ZrO2 (Pca21), N on O's site, on the 4a site with 3 Zr + 1 O neighbours at a mean 2.23 Å, in the growth that favours it most, with chemical potentials relative to the elements of -1.03 eV for N and -4.11 eV for O; r2SCAN with HSE06 band edges (remark: not checked against measurements); formation energy in the +4 charge state with the Fermi level at the valence band maximum -3.77 eV; formation energy in the +3 charge state with the Fermi level at the valence band maximum -2.76 eV; formation energy in the +2 charge state with the Fermi level at the valence band maximum -1.24 eV; formation energy in the +1 charge state with the Fermi level at the valence band maximum 0.54 eV; formation energy in the 0 charge state with the Fermi level at the valence band maximum 2.21 eV; formation energy in the -1 charge state with the Fermi level at the valence band maximum 4.41 eV
quartz (silica) (P3₂21), point defect Bi_{Si}, under the most favourable growth conditions for the dopant, Δμ_Bi = -1.9 eV and Δμ_Si = -6.86 eV relative to the elemental phases; r2SCAN with HSE06 band edges + a polaron self-interaction correction (remark: not converged with the cell's size; not checked against measurements); formation energy in the 0 charge state with the Fermi level at the valence band maximum 2.96 eV
alpha-beryllium oxide, point defect Znᵢ, atoms exchanged with reservoirs of the pure elements; HSE06 (remark: a lower state may be missing; not checked against measurements); formation energy in the -2 charge state with the Fermi level at the valence band maximum 27.38 eV; formation energy in the -3 charge state with the Fermi level at the valence band maximum 36.04 eV; formation energy in the -4 charge state with the Fermi level at the valence band maximum 44.89 eV
zinc blende ZnTe, point defect Re_{Zn}, under the most favourable growth conditions for the dopant, Δμ_Re = 0 eV and Δμ_Zn = -0.82 eV relative to the elemental phases; r2SCAN+rVV10 with HSE06 band edges (remark: the defect may not keep this charge in a larger cell; not checked against measurements); formation energy in the +3 charge state with the Fermi level at the valence band maximum 2.79 eV